DFT results

Calculations on SiGe in Fmmm, No. 69 ((001) biaxial strain, ε$_∥$ = -1.5%, ε$_⊥$ = 0) with r²SCAN yield an E$_{strained}$ − E$_{unstrained}$ of 6.445 meV atom⁻¹ and a ⟨σ$_∥$⟩ (tension positive) of -3.015 GPa.
With rVV10, we obtain for Mn$_3$Te$_4$ in R-3m, No. 166 (remark: doubtful) an average DOS within approximately ±0.2 eV of the Fermi level of 0.563 states/eV per atom and a DOS spin polarization near E$_F$ of 5.32 %.
Calculations on InMoO$_4$F in C2/m, No. 12 (-3% uniaxial strain parallel to [001]) with r2SCAN+rVV10 (remark: doubtful: it relaxed to a cell whose proportions differ from the given one's by over 8%) yield an average volume per atom of 15.6 Å³ per atom.
Calculations on C$_2$Br$_4$S$_2$ in P2$_1$/c, No. 14 with LDA (remark: doubtful: it includes the strain energy of another functional's geometry) yield a ΔE$_f$ of 0.09 eV per atom.
Calculations on Tm$_2$In in P6$_3$/mmc, No. 194 (at a pressure of 3 GPa) with HISS yield a calculated bandgap energy of 0.00 eV.
Calculations on Zr$_2$Ti$_3$VO$_2$ in Imm2, No. 44 with GGA-PBEsol yield a ΔE$_f$ of -1.42 eV per atom.
With PET-OMAD-S (machine-learned potential), we obtain for ZrV3C2N2 in Pmmm a Hill-averaged shear modulus G$_H$ of 144.5 GPa, a Hill-averaged Young's modulus of 368.9 GPa, a Poisson's ratio ν$_H$ in the Hill approximation of 0.277, a polycrystalline P-wave velocity of 8.514 km/s, a transverse acoustic velocity v$_T$ in polycrystalline form of 4.732 km/s and a Debye temperature from elastic wave velocities of 740.2 K.
With r²SCAN, we obtain for Hf$_4$In$_2$CO in P-3m1, No. 164 (same cell size and shape as Ti$_4$In$_2$CO) an avg. NN distance r$_{NN}$ of 2.355 angstrom and a ⟨d$_{NN}$⟩ (Hf site, 3-fold coordination) of 2.181 angstrom.